PBE0-D3(BJ)//ωB97X-D3(BJ) predicts that the gas-phase dissociative ionization e⁻ + NbCl4(NHtBu) → NbCl3(NHtBu) + Cl⁺ + 2 e⁻ (remark: not checked against measurements) has a thermodynamic threshold energy at 0 K of 15.91 eV.

HSE06 + one-dimensional multiphonon theory gives the W(Hf) defect in ferroelectric orthorhombic HfO2 (total magnetization (μB): 2 for q = -2, 1 for q = -3) (remark: one charge is never the lowest (negative U); depends on where the coupling is taken; such values missed their lab check badly, and real capture can be far faster) an electron-capture cross section of the -2 charge state at 300 K, direct multiphonon process of 8e-18 cm², an electron-capture cross section of the -2 charge state at 150 K, direct multiphonon process of 6.2e-19 cm², an electron-capture cross section of the -2 charge state at 450 K, direct multiphonon process of 2.5e-17 cm², a nonradiative electron capture coefficient at 300 K, direct multiphonon emission, for a center initially in charge state -2 of 6.8e-11 cm³/s and a local Arrhenius activation energy of the electron-capture cross-section σ_n at about 300 K, trap charge -2 before capture of 0.08 eV.

HSE06 on r2SCAN geometries gives β-Ga2O3 (space group C2/m) doped with 1.6×10²¹ cm⁻³ Te (4.17% substitution on the Ga sublattice) (periodic neutral impurity centers of C_1h symmetry, 6 O in the first coordination shell, pristine r2SCAN lattice vectors, non-SOC calculation) (remark: not checked against measurements; another form is close in energy, and other methods may prefer it) a valence-band shift ΔE_v relative to the undoped crystal, aligned at the host cores of -0.030 eV, an unfolded spectral weight of the valence band maximum of 92 %, a Te character at the top of the valence band of 0.1 % and a VBM spin splitting (minority − majority) of 0.017 eV.

r2SCAN+rVV10 predicts that an m-Hf0.5Zr0.5O2 (-111) slab in vacuum (P21/c, 6 cation layers) (Hf and Zr in alternate planes, bare, 2 Sm on Hf sites and 1 O vacancy per 44 Å² cell, dopants in the outermost cation layer) (remark: this method missed its lab check) has a segregation energy from the film center, negative if favorable of -1.265 eV per Sm.

r2SCAN+rVV10 predicts that the reaction Al-O + HBr → Al-Br + H-O of one molecule with one Al-O bond in Al2SiO5 in non-crystalline form (for one representative 1.81 Å Al–O bond, attacked Al coordinated by 4 O, leaving O by 3 Al, at 110° and 115° to the breaking bond) (remark: not checked against measurements; a learned potential made the glass; the search is unsure in glasses with a metal) has an initial-state energy (molecule next to the bond) referenced to the free gas and the bare glass of 1.84 eV.

HSE gives Ga on Si's site near the interface of Si3N4 on the polar faces of GaN (2.6 Å into the amorphous Si3N4 from interface 1, the Ga face, (0001), of GaN against Si3N4, at a site bonded to 4 N) (remark: one site in one model; the defect moves or rebonds away from this site; this method missed its lab check) an A_iso(14N) of the atom with the highest spin population, q = 0 of 33.3 MHz.

rev-vdW-DF2 predicts that outward migration of fluorine at Mo(111) (F areal density 1.9 nm⁻², from the energetically preferred site 2.15–4.3 Å below the surface to that in the top 2.15 Å) (remark: not checked against measurements) has a ZPE-uncorrected overall barrier of 0.35 eV, a zero-point energy correction to the barrier of -0.02 eV and a pre-exp. factor (300 °C) of 7.5e+12 s⁻¹.

ωB97M-V/SMD//B3LYP-D4 gives NH2O⁻-induced Ge–Ge cleavage of Ge(GeH3)3-GeH3 in water (cluster model for Ge) (extra explicit H2O: 3, etchant: 1 mol/L, pathway: direct, no adduct) (remark: this method missed its lab check; ωB97M-V's barriers for Ge and SiGe are far above those from measured etch rates) a Gibbs energy of activation at 25 °C taken as the largest increase from the reactants or any preceding minimum of 130.6 kJ/mol, a base-10 logarithm of the per-bond Eyring rate in s⁻¹ at 25 °C and an etchant concentration of 1 mol L⁻¹ of -10.1 and a log_10 of the per-bond second-order Eyring rate constant (M⁻¹ s⁻¹) at 25 °C in the dilute limit of -10.1.

rev-vdW-DF2//r2SCAN+rVV10 predicts that the reaction 1/2 H2(g) → H(surface) on H-covered rutile SnO2(110) at 1.6 H/nm², starting from the bare surface (in-plane supercell area: 1.29 nm2) (remark: not checked against measurements; electrons probably enter the slab's conduction band, so it's sensitive to the cell and method; sensitive to the slab's thickness) has a mean reaction energy between zero coverage and this coverage of -1.24 eV.

transition-state theory on HSE06//r2SCAN+rVV10 with r2SCAN+rVV10's prefactor gives a lone gallium adatom on monolayer WSe2 (remark: the same calculation in r2SCAN+rVV10 missed its lab check on barriers; only a scale, as the barrier is under 3 kT) a Γ_hop per path in the easiest direction at 100 °C of 9.5e+10 s⁻¹, a Γ_hop per path in the easiest direction at 250 °C of 2.1e+11 s⁻¹ and a Γ_hop per path in the easiest direction at 400 °C of 3.3e+11 s⁻¹.

r2SCAN+rVV10 predicts that the reaction HF(g) → HF(surface, split or whole) on F-covered α-quartz SiO2(0001) (9.7 F nm⁻²) with 5.6 HF nm⁻² adsorbed (in-plane supercell area: 1.44 nm2) (remark: not checked against measurements; a rebuilt layer, which a real surface needn't reach) has a mean reaction energy between zero coverage and this coverage of -0.61 eV and an incremental reaction energy, averaged from 4.2 per nm² up to this coverage of -0.64 eV.

PBEsol on HSE06 geometries predicts that the Ca(Si) defect in 4H-SiC (4H polytype, charge 0, spin 1, on the quasi-cubic site of Si, about Cs symmetry, nucleus: Ca with 5 C at 2.23 to 2.89 Å, part of the defect, 2.24 Å from the atom with the most spin) has a quadrupole coupling constant e²qQ/h of ⁴³Ca of 2.63 MHz and a Voronoi atomic spin population ρ of 0.140 electrons.

PBEsol (partly with r2SCAN force constants) + T-matrix predicts that the B(Ga) defect in zinc-blende GaSb (charge-neutral) (remark: not checked against measurements; the host's gap nearly or wholly closes in this functional) has a lowest phonon scattering resonance frequency (sharp or broad) from phase-shift analysis of 2.6 THz.

HSE predicts that substitutional N on an O site with added H near the amorphous HfO2/amorphous InGa3Zn2O8 interface (0.6 angstroms inside the InGa3Zn2O8 (amorphous) from interface 1) (remark: one site in one model; includes a wider rearrangement of the stack; the passivant doesn't stay bonded at the defect; not checked against measurements) has a detachment energy of hydrogen as a free atom, with the charge state staying at +4 of 3.90 eV, a detachment energy of hydrogen as a free atom, with the charge state staying at +3 of 3.08 eV, a detachment energy of hydrogen as a free atom, with the charge state staying at +2 of 3.00 eV and a detachment energy of hydrogen as a free atom, with the charge state staying at +1 of 2.81 eV.

r²SCAN gives decohesion at a (100) layer of indium atoms substituting for copper in Cu (Fm-3m) (indium sheet concentration 3.92/nm², equivalent to 1 in every 4 primitive planar cells, neutral supercell, split at an interlayer distance of 1.79 Å) (remark: this method missed its lab check) a change in relaxed work of separation per In atom (bulk-to-surface segregation energy, negative if embrittling) of -1.25 eV and a relaxed (W_sep − W_sep,pure)/W_sep,pure of -22.5 %.

transition-state theory with Eckart tunneling on ωB97M-V//ωB97X-D3(BJ) (ωB97X-V for some structures) predicts that the vapor-phase conversion of WH(O)Cl3 and AlH3 into WH2(O)Cl2 and AlH2Cl by exchange of ligands (remark: not checked against measurements; overstated, as the saddle lies below the reactants) has a decadic logarithm of the fraction of reactive collisions in the infinite-pressure limit at 100 °C of -2.2, a decadic logarithm of the fraction of reactive collisions in the infinite-pressure limit at 200 °C of -2.5, a decadic logarithm of the fraction of reactive collisions in the infinite-pressure limit at 300 °C of -2.7 and a decadic logarithm of the fraction of reactive collisions in the infinite-pressure limit at 400 °C of -2.8.

LC-ωPBE-D3(BJ)/SMD//B3LYP-D4 gives the aqueous HO2⁻ etch step that breaks the Al-O bond of the Al2O3 model cluster Al(OH)2(H2O)-OAl(OH)2(H2O) but not the etchant's O-O bond (3 added explicit waters, c(etchant) = 1 mol/L, via initial addition of the new group to the metal) (remark: this method missed its lab check; the metal has fewer neighbors than in many solids, so may react far more easily than its film; the metal may hold too few waters; ωB97M-V's barriers on metals are below measured ones; forms with a further bridge, which can be much lower, were left out) a Gibbs energy of activation at 25 °C taken as the largest increase from the reactants or any preceding minimum of 43.7 kJ/mol and a base-10 logarithm of the per-bond Eyring rate in s⁻¹ at 25 °C and an etchant concentration of 1 mol L⁻¹ of 5.1.

HSE06 on r2SCAN geometries gives an In atom (bonded to 5 O; to 6 O without the defect; 2.34 Å from the defect) at an O vacancy (charge +2; the missing O was bonded to 3 In; nearest metals In at 2.2 Å, In at 2.3 Å, In at 2.5 Å, In at 3.4 Å and In at 3.4 Å) in indium gallium oxide (amorphous, 2 In per 1 Ga) (remark: such values missed their lab check, which had only other elements; a learned potential made the glass) a ¹¹⁵In C_Q of 85 MHz.

r²SCAN predicts that He at a vacancy trap on the Si sublattice of Si3 Ti5 (P6_3/mcm) (He adjacent to 2 Ti) (remark: not checked against measurements) has an interstitial He–vacancy binding energy without zero-point correction (positive = attractive) of 0.96 eV and an E_b of interstitial He to the vacancy (with ZPE, E_b > 0 for attraction) of 0.96 eV.

PBEsol on r2SCAN geometries predicts that Ge interstitial migration in C1 Ti1 (Fm-3m) (remark: not checked against measurements) has a migration energy for three-dimensional diffusion of 4.08 eV, a solution energy at the highest saddle point, relative to bulk Ge of 9.88 eV, an energy of the true interstitial relative to the lowest-energy configuration, in which it occupies a host site of 1.97 eV and a direct interstitial hopping barrier (no intermediate substitutional configuration) of 2.11 eV.

r2SCAN on r2SCAN+rVV10 geometries gives a Cl atom (bonded to Al; one of 2 alike) of intact adsorbed AlMeCl2 on Ru(0001) fully covered with fcc-site H (coverage 0.99 × 10¹⁴ cm⁻²) a Bader atomic charge q(Cl) in the electronic ground state of -0.81 e, a final-state Bader charge of Cl, including the core-hole charge of -0.03 e, a screening electrons gained by the adsorbate with the core hole (Bader count, which overstates charge transfer) of 0.31 and an initial-state Cl 2p3/2 CLS range over like atoms (max − min) of 0.05 eV.

r²SCAN gives Al3 V1 (I4/mmm) (D0₂₂, (001)[010] shear, other stress components relaxed) a strain energy at 1.4% shear strain of 1.0 meV/atom, a strain energy at 3.5% shear strain of 6.4 meV/atom, a strain energy at 7% shear strain of 25.1 meV/atom, a strain energy at 10.5% shear strain of 55.3 meV/atom, a strain energy at 14% shear strain of 95.4 meV/atom and a strain energy at 17.5% shear strain of 143.8 meV/atom.

HSE06 (partly with r2SCAN force constants) + T-matrix and Boltzmann transport predicts that the W(Ga) defect in monoclinic Ga2O3 (octahedral Ga site, charge state +2, 1 unpaired electron, no phonon–free-carrier scattering, 1×10²⁰ cm⁻³, 300 K, RTA) (remark: the same calculation in r2SCAN missed its lab check on dopants that give free carriers; the defect's scattering is probably a little low; leaves out scattering by the defect's spin or reorientation) has a phonon frequency f_50 at 50% of the accumulated κ_ph of 2.0 THz and a phonon MFP at 50% thermal conductivity accumulation of 67 nm.

HSE06 on r2SCAN geometries predicts that a Zn atom (bonded to 4 O; 2.52 Å from the defect) at an O vacancy with one H 2.2 Å away (charge -1; as H on metal; the missing O was bonded to 2 Ga and 1 Zn; the metals nearest to the vacant site are Ga at 1.6 Å, Ga at 1.6 Å, Zn at 2.1 Å, Ga at 3.2 Å and Zn at 3.4 Å) in a-InGaZnO4 (cooling rate 3 K/ps) (remark: such values missed their lab check; a learned potential made the glass; metals trap two of the electrons, and in HSE06 such forms are almost never as stable as charge +1) has an electric quadrupole interaction constant C_Q(⁶⁷Zn) of 35.6 MHz.

r2SCAN+rVV10//rev-vdW-DF2 gives solid Dy(C9H19O4Si2)3(py) (C9H19O4Si2 has SMILES C[Si](C)(C)OC(=O)C=C([O-])O[Si](C)(C)C) (molecular crystal, space group C2/c, Z = 4 in the primitive cell) (remark: the same calculation in rev-vdW-DF2 missed its lab check on differences between like compounds; the crystal wasn't fully relaxed) a magnitude of the static lattice energy (vibrations neglected) of 208.6 kJ/mol and an enthalpy of sublimation at 298 K, estimated as the static sublimation energy minus 2RT of 203.6 kJ/mol.

r²SCAN gives an O atom (bonded to 2 Ga and 1 Zn at 1.81 to 1.96 Å) in a-InGaZnO (In:Ga:Zn = 1:4:1) (defect-free, melt-quenched sample 5) (remark: such values missed their lab check; a learned potential made the glass) a ¹⁷O quadrupole coupling C_Q (eQV_zz/h) of 6.15 MHz and a η (EFG) of 0.42.

r2SCAN+rVV10 predicts that the etch step *TaF + *F → TaF2(g) (the Ta is an adatom, and takes F from the terrace) on Ta(110) with 3.3 F/nm² on the terrace (in-plane supercell area: 1.23 nm2) (remark: not checked against measurements) has a reaction energy with the adsorbed products as the final state of 0.19 eV and a reaction energy to the adsorbed product in its most stable configuration found of -0.47 eV.

HSE06 on r2SCAN geometries gives an O atom (bonded to 2 In and 1 Ga at 1.84 to 2.17 Å) in indium gallium oxide (amorphous, 1 In per 2 Ga) (defect-free, melt-quenched sample 5) (remark: such values missed their lab check; a learned potential made the glass) a ¹⁷O quadrupole coupling C_Q (eQV_zz/h) of 5.23 MHz.

r2SCAN+rVV10 gives the polar Pca2₁ phase of Hf0.5Zr0.5O2 with 6.25 cat.% Ba and 6.25 cat.% W (zero external stress, random alloy modelled by one Hf14Zr14Ba2W2O64 SQS) a cell volume normalized per cation site of 34.70 Å^3 and a mean polar displacement of the anions from their fluorite sites of 0.251 angstrom.

HSE predicts that La on Si's site near the interface of SiO2 on the polar faces of 4H-SiC (0.9 Å into the 4H-SiC from interface 2, the C face, (000-1), of 4H-SiC against SiO2, at a site bonded to 4 C) (remark: one site in one model) has a total spin magnetization in charge state -2 of 1 Bohr magnetons, a d_min of the La atom (bond to C, q = -2) of 2.280 angstrom, an atomic charge of La in the intrinsic atomic orbital basis, charge state -2 of 0.74 e and a highest Hirshfeld atomic spin density, on C, q = -2 of 0.44 Bohr magnetons.

PBE0-D3(BJ)//ωB97X-D3(BJ) predicts that the gas-phase dissociation TiCl4(py) → TiCl4 + pyridine (py: pyridine) (remark: not checked against measurements) has a dissociation energy at 0 K of 0.67 eV.

HSE06 + one-dimensional multiphonon theory gives the W(Ti) defect in rutile TiO2 (total magnetization (μB): 1 for q = +1, 2 for q = 0) (remark: depends on the cell's size; from an extrapolated curve; other routes probably dominate; such values missed their lab check badly, and real capture can be far faster) an electron-capture cross section of the +1 charge state at 300 K, direct multiphonon process of 8.2e-17 cm², an electron-capture cross section of the +1 charge state at 150 K, direct multiphonon process of 4.6e-17 cm², an electron-capture cross section of the +1 charge state at 450 K, direct multiphonon process of 1.2e-16 cm², a nonradiative electron capture coefficient at 300 K, direct multiphonon emission, for a center initially in charge state +1 of 1e-09 cm³/s and a local Arrhenius activation energy of the electron-capture cross-section σ_n at about 300 K, trap charge +1 before capture of 0.03 eV.